Hf7ZrSi8 [Cm] | DFT (r2SCAN) | mean distance from Hf to its 7 nearest neighbours: 2.749 Å | mean distance from Zr to its 7 nearest neighbours: 2.758 Å
Sc4Hf3TiIr6 [Cm] | DFT (r2SCAN) | mean distance from Hf to its 7 nearest neighbours: 2.755 Å | mean distance from Ti to its 7 nearest neighbours: 2.719 Å